gas-phase reaction ReCp(CO)2(NCMe) → ReCp(CO)2 + MeCN, NCMe: acetonitrile by a collision-limit estimate on PBE0-D3(BJ) (remark: not checked against measurements) -> log₁₀ of the upper-bound high-pressure-limit rate coefficient in s⁻¹ at 200 °C -2.4, log₁₀ of the upper-bound high-pressure-limit rate coefficient in s⁻¹ at 300 °C 1.1